Simulation summary

- amorphous HfO2 film surface with an areal OH density of 6.7/nm², reaction [CH3O3S]* + HfCl4 → Cl* + [CH3O3S]HfCl3* at a full inhibitor layer of methanesulfonic acid (bound by MeSO3H + OH* → CH3SO3* + H2O; 4.2 per nm²), less one molecule per cell,, A = 1.19 nm² per cell: r2SCAN+rVV10 (remark: one patch of a glass that a learned potential made; other bonds change too; the reference layer relaxed to a lower form) shorter of the two reacting Hf-O distances at the TS 2.18 Å, TS Hf···O distance, longer reacting contact 3.90 Å, shorter of the two reacting Cl-Hf distances at the TS 2.43 Å, TS Cl···Hf distance, longer reacting contact 2.89 Å